Within r²SCAN+rVV10 with HSE06 band edges, Im-3m Cr(111) on P63mc CdS(0001)A (remark: this method failed a lab check: a barrier's change between two metals on one substrate) is found to have an electron Schottky barrier of -0.243 eV and a hole Schottky barrier of 2.43 eV.
tetragonal TiAl(101) grown on rhombohedral KBrO<sub>3</sub>(11-20) was studied in r²SCAN+rVV10, where its minimum interfacial distance equals 1.81 Å and its interfacial dipole equals -0.201 eV.
β-WP<sub>2</sub>(010) grown on rock-salt KF(100) was studied in r²SCAN+rVV10, where its minimum interfacial distance equals 3.41 Å and its interfacial dipole equals 0.424 eV.
a vertical SnSe<sub>2</sub>/Mo<sub>0.75</sub>W<sub>0.25</sub>S<sub>2</sub> heterostructure of monolayers was studied in r²SCAN+rVV10 with HSE06 band edges (remark: this method failed a lab check: barrier for holes), where its valence band discontinuity ΔE<sub>v</sub> (positive if higher in Mo<sub>0.75</sub>W<sub>0.25</sub>S<sub>2</sub>) equals 0.352 eV.
C2/m TaSb2(001) on P63mc ZnO(11-20) was studied in r²SCAN+rVV10 (remark: this method failed a lab check: work of separation), where its W<sub>sep</sub> equals 2.05 J/m^2.
Within r²SCAN+rVV10 with HSE06 band edges, the NiSi<sub>2</sub>(111)/PtS<sub>2</sub> monolayer junction (remark: this method failed a lab check: a barrier's change between two contacts, against spectra) is found to have an electron Schottky barrier of 0.956 eV and a hole Schottky barrier of 1.69 eV.
cubic Mg<sub>2</sub>Ge(110) grown on cubic Si(110), lattice match 4 was studied in r²SCAN+rVV10, where its W<sub>sep</sub> equals 1.92 J/m^2, its minimum interfacial distance equals 2.45 Å and its interfacial dipole equals -1.13 eV.
cubic ScPt<sub>3</sub>(100) grown on hexagonal BeO(10-10) was studied in r²SCAN+rVV10, where its minimum interfacial distance equals 2.15 Å and its interfacial dipole equals 0.620 eV.
Within r²SCAN+rVV10, cubic LaPb<sub>3</sub>(110) grown on 1T'-MoTe<sub>2</sub>(001) is found to have a W<sub>sep</sub> of 0.867 J/m^2, a minimum interfacial distance of 3.16 Å and a ΔΦ (LaPb<sub>3</sub> relative to MoTe<sub>2</sub>) of -1.50 eV.
rock-salt HoS(100) grown on cubic GaAs(110) was studied in r²SCAN+rVV10, where its minimum interfacial distance equals 2.87 Å and its interfacial dipole equals -2.38 eV.
the junction between La<sub>0.5</sub>Bi<sub>0.5</sub>YO<sub>3</sub> and BaZrO<sub>3</sub>, coherently strained to (001)-oriented BaZrO<sub>3</sub> was studied in a dielectric-dependent hybrid + spin-orbit coupling, where its valence band discontinuity ΔE<sub>v</sub> (positive if higher in La<sub>0.5</sub>Bi<sub>0.5</sub>YO<sub>3</sub>) equals 0.859 eV, its computed E<sub>g</sub>(La<sub>0.5</sub>Bi<sub>0.5</sub>YO<sub>3</sub>) equals 4.09 eV and its computed E<sub>g</sub>(BaZrO<sub>3</sub>) equals 5.16 eV.
Within r²SCAN+rVV10 with HSE06 band edges, the Sn(101)/HfSe<sub>2</sub> monolayer junction (remark: this method failed a lab check: a barrier's change between two contacts, against spectra) is found to have an electron Schottky barrier of 0.220 eV and a hole Schottky barrier of 0.916 eV.